a-InGaZnO (In:Ga:Zn = 3:1:1), O atom (bonded to 2 In and 1 Ga; 3.98 Å from the defect) at an O vacancy with one H 2.8 Å away (charge -1; as H on metal; the missing O was bonded to 3 In and 1 Ga; the metals nearest to the vacant site are Ga at 1.4 Å, In at 2.0 Å, In at 2.5 Å, In at 3.6 Å and Ga at 3.9 Å)
functional: r²SCAN
remark: such values missed their lab check; a learned potential made the glass; metals trap two of the electrons, and in HSE06 such forms are almost never as stable as charge +1
quadrupole coupling C_Q of ¹⁷O: -2.97 MHz
field-gradient asymmetry η: 0.67